{"compound": "Ag", "space_group": "Fm-3m", "system": "(311) surface, 7.3 Å film", "method": "mBEEF", "E_vac − EF [eV]": 4.19, "measured": "Ag (Fm-3m): work function = 4.74 eV"}
{"compound": "trigonal C2Hf3N", "space_group": "P-3m1", "system": "(10-10) slab, 11.2 Å thick", "method": "HSE", "E_vac − EF [eV]": 4.53}
{"compound": "hexagonal Bi2PTi6", "space_group": "P-62m", "system": "(10-10) slab, 18.8 Å thick", "method": "HSE", "E_vac − EF [eV]": 3.95}
{"compound": "WMoCr", "space_group": "P3m1", "system": "(11-20) surface, 4.3 Å film", "method": "HSE", "E_vac − EF [eV]": 4.64}
{"compound": "tetragonal Sr4Zn", "space_group": "I4/m", "system": "(101) slab, 7.5 Å thick", "method": "WC", "E_vac − EF [eV]": 1.03}
{"compound": "VPd2Cu", "space_group": "P4/mmm", "system": "(110) surface, 3.8 Å film", "method": "GGA-PBEsol", "E_vac − EF [eV]": 4.78}
{"compound": "HfS3Se3Zr2", "system": "Cl incorporated on the S sublattice (Cl_{S}) in a sheet, substitution level 1/12", "method": "HSE", "E_vac − EF [eV]": 5.10}
{"compound": "rhombohedral AgAu2GaSc4", "space_group": "R-3m", "system": "(11-20) slab, 4.7 Å thick", "method": "HSE", "E_vac − EF [eV]": 3.79}